First-principles data

| compound | space group | case | functional | WF [eV] |
|---|---|---|---|---|
| tetragonal Ir5Pt (110) surface | P4/mmm | 5.8 Å thin film | PBEsol | 5.55 |
| PtPd4Bi | - | (010) film, about 8 Å thick (on the ordered crystal's own axes), with Au for the outermost Pd | PBEsol | 5.17 |
| CoAgAl2 | I-4m2 | (100) surface, 9.1 Å film | PBEsol | 4.54 |
| MgHfAs2 | - | (11-20) slab, thickness: approx. 8 Å, indexing: ordered cell, substitution: Sb for outermost As | TASK | 4.29 |
| trigonal In2Sn7 (10-10) surface | P-31m | 9.8 Å thin film | HSE06 | 3.92 |
| Nb2Rh3Zn | P4/mmm | (110) surface, 4.1 Å film | LDA | 4.24 |
| tetragonal Au3Cu (100) surface | I4/mmm | 4.0 Å thin film | HSE06 | 5.04 |
| monoclinic Ca2Ga3Al (010) surface | Cm | 9.0 Å thin film | HSE06 | 3.79 |
| orthorhombic RuB (010) surface | Immm | 9.8 Å thin film | r2SCAN+SOC | 5.48 |
| Au2GeBi2 | P-1 | (010) surface, 6.0 Å film | vdW-DF3-opt1 | 4.46 |
| orthorhombic Lu2Pt (010) surface | Pnma | 4.6 Å thin film | HSEsol | 2.88 |
| orthorhombic V3Mo2Ru (010) surface | Cmmm | 6.4 Å thin film | SG4 | 4.63 |
| orthorhombic TaNiGe (010) surface | Pnma | 3.7 Å thin film | SG4 | 4.43 |
| orthorhombic Mo2RhNi (110) surface | Pmmm | 8.8 Å thin film | HISS | 4.81 |
| monoclinic Ta5WC6 (110) surface | C2/m | 8.9 Å thin film | r2SCAN | 3.83 |
| tetragonal Ti2Ga5 (100) surface | P4/mbm | 13.6 Å thin film | v2-sregTM | 3.95 |